DFT results

In5Al2As7 (space group I-4m2), Pb substituting for In (site 1 of 3), 1 in 10
functional: TASK
calculated max. energy gap near EF: 0.544 eV
calculated E_gap (HOMO-LUMO): 0.000 eV

RuTiO3 (space group P21/m), Pt atom occupying a Ti lattice site (Pt_{Ti}), 1 of 8 replaced
functional: HSE12
remark: doubtful
calculated max. energy gap near EF: 1.698 eV